Simulation summary

* dicobalt hexacarbonyl tert-butylacetylene adsorbed on Ru(0001), with a quarter layer of O in hcp hollows (2×2), adsorbed without dissociation, 0.57/nm²: rev-vdW-DF2 (remark: partly dissociated, with a bond stretched by over 18%; at best metastable, as a reacted form is lower in r2SCAN+rVV10; a bond of the surface opens) closest bonding distance of adsorbate Co to surface Ru 2.53 angstrom